Calculated properties

Compound; Symmetry; Functional; Magnetic moment per atom [μB per atom]
Fe2Ni2PdPt3; Pmmm; r²SCAN; 1.27
RbIn(SeO4)2; R-3; HSE; 0.00
CsSb2O3Br; R3m; r2SCAN+rVV10; 0.00
TlPaS3; Pm-3m; r2SCAN+rVV10; 0.00
AuTaS2; P63/mmc; r²SCAN; 0.00
Zr3Zn; Pm-3m; DFT-LDA; 0.00
Th2Au2InAl; P-4m2; r²SCAN; 0.00
Ba2ZnS3; Cmc21; r²SCAN; 0.00